First-principles data

In-Ga-Zn oxide (amorphous, 3:1:2 metal atomic ratio), O atom (bonded to 2 In, 1 Ga and 1 Zn; 2.71 Å from the defect) at an O vacancy with one H 2.3 Å away (charge -1; as H on metal; the missing O was bonded to 3 In and 1 Ga; the metals nearest to the vacant site are Ga at 1.8 Å, In at 2.1 Å, In at 2.3 Å, In at 2.7 Å and Zn at 3.0 Å)
functional: DFT-r2SCAN
remark: such values missed their lab check; a learned potential made the glass; the structure isn't a minimum in HSE06; it may ionize in a larger cell; metals trap two of the electrons, and in HSE06 such forms are almost never as stable as charge +1; the sign means little, as η is near 1
nuclear quadrupole coupling constant C_Q of ¹⁷O: 3.80 MHz
asymmetry parameter η of the electric field gradient tensor: 0.95

alpha-Al$_2$O$_3$ (space group No. 167), Cl–Ga defect pair (Cl$_\text{O}$–Ga$_\text{Al}$), charge 0, spin 1/2, about C1 symmetry, nucleus: O with 3 Al at 1.81 to 1.93 Å, 2.42 Å from the atom with the most spin
functional: r²SCAN on HSE06 geometries
remark: this charge is never the stable one; in a test radical the isotropic part was over 25% off the all-electron value
¹⁷O isotropic hyperfine coupling constant: -34.8 MHz
uniaxial hyperfine constant b of the oxygen-17 nucleus (A∥ = a + 2b): -4.77 MHz

SiH$_2$Cl$_2$ adsorbed on Si-terminated TaSi$_2$(10$\bar{1}$2) with 11.8 × 10¹⁴ atoms/cm² of predeposited Si, 1.53 nm² cell
functional: rev-vdW-DF2
remark: this method missed its lab check on clean surfaces
chemisorption or physisorption energy (negative if bound): -0.48 eV

gaseous Ga(NCO)3, name: tris(isocyanato)gallium
functional: G0W0@ωB97X-D3(BJ)//ωB97X-D3(BJ)
binding energy of occupied level 1 counted down from the HOMO, degenerate levels counted once: 11.7 eV

Ga$_3$AlP$_4$ (space group No. 215), C interstitial, an ordered alloy
functional: r²SCAN with HSE06 band edges
remark: a lower state may be missing; a charge may not be stable
(+2/+1) CTL above the VBM: 0.17 eV
(+2/+1) CTL below the CBM: 2.11 eV

In–N bond breaking in InCl$_2$(H$_2$O)-NHIn(OH)$_2$(H$_2$O) (InN model cluster) by H$_2$O$_2$(aq) with its O–O bond retained, 3 further explicit waters, etchant at 1 mol/L, a path on which the metal first binds the new group
functional: LC-ωPBE-D3(BJ)/SMD//B3LYP-D4
remark: this method missed its lab check; includes the metal's uptake of water; the metal may hold too few waters; forms with a further bridge, which can be much lower, were left out
Gibbs free energy of the reactant complex relative to the separated reactants at 25 °C: -17.2 kJ mol⁻¹
Gibbs free energy of the first transition state (In-O bond formation and H transfer) relative to the separated reactants at 25 °C: 7.5 kJ mol⁻¹
ΔG of the intermediate vs. separated reactants (bond intact, new ligand other than H2O on the metal, 25 °C): -12.4 kJ mol⁻¹
relative Gibbs energy of TS2 at 25 °C (In-N cleavage and 2 H transfers, separated reactants set to zero): 48.8 kJ mol⁻¹
Gibbs free energy of the product complex relative to the separated reactants at 25 °C: -37.0 kJ mol⁻¹

Ge$_4$Se$_3$S (space group No. 2), K incorporated on the Ge sublattice, an ordered alloy, on the 2i site with 1 S + 2 Se neighbours at a mean 2.53 Å, with the pure elements as reservoirs
functional: rev-vdW-DF2 with HSE06 band edges
remark: not checked against measurements
defect formation energy with E$_F$ halfway between the VBM and CBM: -1.50 eV
stable charge state q at midgap E$_F$: -1 e

bilayer of GaSe-type Ga2SSe (S-Ga-Ga-Se from the bottom) on ZrS2 midway between AbC AbbA and AbC BccB stacking, sites lettered from the bottom, anions in capitals, strained to a common lattice
functional: DFT (LDA)
remark: not checked against measurements
energy relative to AbC AbbA stacking: 27.62 meV per unit cell
vdW gap d$_{vdW}$ (atomic plane to atomic plane): 3.008 Å
Δφ (electrostatic potential in vacuum, above minus below): 305.6 mV

4H-SiC (space group No. 186), Mg–N defect pair (Mg$_\text{Si}$–N$_\text{C}$), 4H polytype, charge 0, spin 1/2, on the hexagonal site of C and the quasi-cubic site of Si, about C1 symmetry
functional: PBEsol on HSE06 geometries
total spin population on the C atoms: 0.88 electrons
total spin population on the Mg atoms: 0.04 electrons
total spin population on the N atoms: 0.01 electrons
total spin population on the Si atoms: 0.07 electrons

TiSi$_2$ (space group No. 63), I$_\text{i}$ migration, at rest I takes a site of Si and pushes that atom out, in the fastest direction, along [001], under 1 bar each of HI and H2, as if the solution stayed dilute and no compound formed
functional: r²SCAN+rVV10 + harmonic transition-state theory on rescaled r²SCAN geometries and vibrations
remark: not checked against measurements; the lowest interstitial has a host atom off its site, which may take a high barrier to reach; the small cell strains the interstitial, raising its energy; the small cell strains the saddle, raising its energy; a lower path may have been missed; reaching this path from the most stable site may cost more
log₁₀ of the permeability Φ (atoms m⁻¹ s⁻¹) at 100 °C: -133.0
log₁₀ of the permeability Φ (atoms m⁻¹ s⁻¹) at 400 °C: -66.4
log₁₀ of the permeability Φ (atoms m⁻¹ s⁻¹) at 800 °C: -35.4

Ga-P co-doped m-HfO$_2$ (P21/c), 9.38 cat% Ga and 9.38 cat% P, stress-free, one quasi-random Hf26Ga3P3O64 cell
functional: r²SCAN+rVV10
mean bond length of gallium atoms: 1.971 Å
mean bond length of phosphorus atoms: 1.551 Å

TiSi (space group No. 62), In interstitial
functional: optB86b-vdW on r²SCAN geometries
remark: not checked against measurements; it pushes an atom of Si off its site
dissolution energy of In, referenced to bulk In: 5.70 eV

Si$_2$N$_2$O (space group No. 36), B–N defect pair (B$_\text{Si}$–N$_\text{O}$), charge -1, spin 1/2, about C1 symmetry, nucleus: Si with 4 N at 1.69 to 1.75 Å, 1.69 Å from the atom with the most spin
functional: DFT-HSE06
remark: the isotropic part lacks core polarization
²⁹Si isotropic hyperfine coupling constant: 37.8 MHz
²⁹Si anisotropic hyperfine parameter b (with A∥ = a + 2b): -1.70 MHz

reaction HfCpCl2* → HfCpCl* + Cl* on Si-terminated HfSi(210) (axes b < c < a)
functional: optB88-vdW//rev-vdW-DF2
remark: the same calculation in rev-vdW-DF2 missed its lab check
E$_{TS}$ − E$_{IS}$, with the adsorbed reactant as initial state: 0.66 eV

wurtzite Zn0.67Mg0.33O with S on 8.33% of the anion sites, stress-free, one quasi-random Zn32Mg16O44S4 cell
functional: DFT-HSE06
remark: not checked against measurements
lattice constant a: 3.300 Å
lattice constant c: 5.269 Å

In-Ga-Zn oxide (amorphous, 2:3:1 metal atomic ratio), O atom (neighbours Ga at 1.84 Å (which has 4 O), Ga at 1.87 Å (4 O), In at 2.17 Å (5 O); 2.86 Å from the defect) at an O vacancy (charge +2; the missing O was bonded to 2 Ga and 1 Zn; nearest metals Zn at 2.2 Å, In at 2.5 Å, Ga at 2.7 Å, Ga at 3.0 Å and Zn at 3.2 Å)
functional: HSE06 ΔSCF on r²SCAN geometries
remark: not checked against measurements; a learned potential made the glass; without the cell's charged background, about 0.2 eV higher per unit of positive charge
O 1s BE shift vs. mean O BE of the defect-free film: 1.40 eV